| Crystal | Case | Method | Remark | Transition-state Bader charge of the reacting Si atom [e] |
|---|---|---|---|---|
| amorphous SiO2 with 4.1 OH per nm² | reaction O-H* + O-SiH3* → (O)2SiH2* + H2 (later ligand exchange; following O-H* + SiH3(NiPr2) → O-SiH3* + HNiPr2; the grafted Si is bonded to one O of the surface), 1.45 nm² cell | r2SCAN+rVV10 | one patch of a glass that a learned potential made | 3.03 |